- BiGaF6 (space group R-3), -0.5% equibiaxial strain in (11-20): PBE0+SOC atomic volume 16.2 Å3/atom